| compound | symmetry | functional | remark | bulk modulus [GPa] | experiment |
|---|---|---|---|---|---|
| NaBa2O6I | Fm-3m | WC | - | 85 | - |
| ZnCa2NSb | P21/m, no. 11 | GGA-PBEsol | - | 56 | - |
| AgInTe2 | I-42d | PET-MAD-S 1.6+D3(BJ) (machine-learned potential) | - | 43 | bulk modulus 29.6 GPa (chalcopyrite) |
| CdCuCsSe2 | Cmme, no. 67 | r²SCAN | - | 20 | - |
| Bi3Ca3As2PSe2S | P1, no. 1 | GGA-PBEsol | - | 56 | - |
| Pb4MgSe5 | I4 | PET-MAD-S 1.6 (machine-learned potential) | - | 44 | - |
| Ti2NbCo3 | Imma | GGA-PBEsol | - | 207 | - |
| Zn3Cd3Te4Se2 | Cm, no. 8 | PET-OMat-S (machine-learned potential) | - | 40 | - |
| Pd6Pt3AlLi2 | C2/m, no. 12 | r²SCAN | - | 168 | - |
| Pt2Y3Si3 | Cmcm, no. 63 | MACE-MPA-0 (machine-learned potential) | - | 100 | - |
| Zn3Cd2S2Te3 | R3m, no. 160 | Stillinger-Weber (force field) | - | 64 | - |
| Y2Sr2O5 | C2/m, no. 12 | GGA-PBEsol | - | 117 | - |
| Ir2CoCr | P4/mmm, no. 123 | r²SCAN | doubtful | 205 | - |
| Sn2Ta | I4/mcm, no. 140 | PET-OMat-S (machine-learned potential) | - | 89 | - |
| TiRu4Ge3 | Pmmm | MACE-MPA-0 (machine-learned potential) | - | 246 | - |
| InHf5 | P-62m, no. 189 | MACE-MPA-0 (machine-learned potential) | - | 114 | - |